1. free-standing (101) slab of polar orthorhombic (Pca21) HfO$_2$ with 8 cation layers, polar axis c, with 1 × (O replaced by NH) on each face per 36 Å² cell: HSE06 on r2SCAN+rVV10 geometries (remark: not checked against measurements; includes the effect of the field from its faces' net charge; it may have no barrier to the lower form; only metastable) excess energy normalised to surface area, averaged over both sides, taking the crystal and free NH$_3$ and H$_2$O at 0 K as zero 2.309 J/m^2, energy above the monoclinic bulk (space group P21/c), with NH$_3$ and H$_2$O referenced to the free molecules at 0 K 728.0 meV per cation, formation energy per NH replacing one O of the pristine slab, using NH$_3$ and producing H$_2$O (negative if favorable) 0.876 eV
2. free-standing (111) slab of polar orthorhombic (Pca21) ZrO$_2$ with 5 cation layers, polar axis c, with 1 × (3 O replaced by 2 N) on each face per 46 Å² cell: LDA on r2SCAN+rVV10 geometries (remark: not checked against measurements; includes the effect of the field from its faces' net charge; it may have no barrier to the lower form; only metastable) excess energy normalised to surface area, averaged over both sides, taking the crystal and free NH$_3$ and H$_2$O at 0 K as zero 3.332 J/m^2, energy above the monoclinic bulk (space group P21/c), with NH$_3$ and H$_2$O referenced to the free molecules at 0 K 991.8 meV per cation, substitution energy relative to the bare film per 3 O replaced with 2 N, with NH$_3$ as reactant and H$_2$O as product (negative if favourable) 5.136 eV
3. a free-standing (101) film of 3 cation layers cut from tetragonal (P42/nmc) Hf0.5Zr0.5O2, indexed on a 3.6 × 3.6 × 5.2 Å cell, Hf and Zr in alternate planes, in-plane lattice relaxed, with areas as cut, bare: LDA on r2SCAN+rVV10 geometries (remark: not checked against measurements; the film left that phase as it relaxed, and what it became depends on the search) slab energy in excess of the bulk crystal divided by the total area of both surfaces 1.071 J/m^2, relative energy with the bulk monoclinic (P21/c) phase set to zero 586.7 meV per cation, magnitude of the vacuum-level step across the film 0.02 eV
4. a free-standing (0001) film of 10 cation layers cut from wurtzite (P63mc) AlN, bare: r2SCAN on r2SCAN+rVV10 geometries (remark: not checked against measurements; unsure, as the film's gap is nearly or fully closed in r2SCAN+rVV10; includes the effect of the field from its faces' net charge) slab energy in excess of the bulk crystal divided by the total area of both surfaces 3.977 J/m^2, energy relative to bulk wurtzite (P63mc) 413.7 meV per cation